Computed values

Formula & Symmetry & Functional & Result \\
\hline
Ga3 In1 P4 & R3m, No. 160 & DFT (LDA) & calculated lowest direct band-gap energy E$_{dir}$ 0.947 eV \\
Al3 Co1 Ge2 Nb3 & P-62m, No. 189 & DFT-r2SCAN & 300 K lattice-scattering resistivity in the basal plane 97.67 μΩ cm; phonon-limited electrical resistivity ρ$_{c}$ at 300 K 53.84 μΩ cm; electron-phonon coupling constant λ 0.319; conduction-electron mean free path at 300 K 5.159 nm \\